Calculations on amorphous Si0.8Ti0.2O1.71N0.19 on 4H-SiC with r²SCAN (remark: a learned potential made the glass) yield a gate insulator density ρ$_{ins}$ of 2.420 g/cm³ and an electronic dielectric constant of the gate insulator of 2.640.